PBEsol ΔSCF on r2SCAN+rVV10 geometries run on adsorbate-free Ru(0001), surface Ru atom (bonded to 9 Ru, and to Cl and Mo of the adsorbate; 0.1 Å above the adsorbate-free surface's top heavy atom; one of 2 alike) beside the adsorbed product of the step MoCl3* → MoCl2* + Cl* (earlier: MoCl5 dissociates at its bond to Cl, then the fragment gives Cl to the face), at a coverage of 0.99/nm² (remark: its lab check passed, but had no case like this; the product may have lower forms) finished: EB(Ru 3d5/2) (EF = 0, calibrated to one experimental line) = 279.72 eV, EB(Ru 3d5/2) − EB(substrate Ru 3d5/2) = -0.27 eV
r2SCAN ΔSCF on r2SCAN+rVV10 geometries run on bare RuAl(110) surface, surface Ru atom (bonded to 6 Al and 4 Ru, and to O of the adsorbate; 0.1 Å above the adsorbate-free surface's top heavy atom) beside intact adsorbed N2O, at a coverage of 1.00/nm² (remark: its lab check passed, but had no case like this; its calibration, in a metal, may not carry over; at best metastable, as a reacted form is lower) finished: EB(Ru 3d5/2) (EF = 0, calibrated to one experimental line) = 279.05 eV